formula & space group & system & theory & remark & result & observed \\
\hline
MnCo2NiAl4 & Pmmm, no. 47 & P4/mmm ordering & DFT (PBEsol) & - & a-axis lattice constant 2.811 Å; lattice constant b 5.743 Å; lattice constant c 5.744 Å; ρ 6.078 g/cm³; nearest-neighbor distance averaged over all atoms 2.469 Å & - \\
MnAgGe & I4/mmm, no. 139 & - & PET-OMat-S (machine-learned potential) & - & bulk elastic modulus 61 GPa & - \\
CrTiWN3 & P3m1 & - & DFT (PBEsol) & doubtful & average DOS within approximately ±0.4 eV of the Fermi level 0.750 states/eV per atom & - \\
zinc-blende ZnS & - & - & B3PW91 & - & calculated energy band gap 3.3 eV & band gap = 3.68 eV (zinc blende, direct, bulk) \\
Na2HCl & R-3m, no. 166 & - & DFT (PBEsol) & - & volume 18 Å³ per atom & - \\
AgVO3 & Fd-3m, no. 227 & - & DFT (r2SCAN) & - & bulk elastic modulus 164 GPa & - \\
Al2TeSe & R3m & - & DFT (LDA) & - & calculated direct band gap 1.236 eV & - \\
RbNiCl3 & P6_3/mmc, no. 194 & uniaxially strained by -1% along [0001] & DFT (r2SCAN) & - & mean transverse strain ε_trans 0.183 % & - \\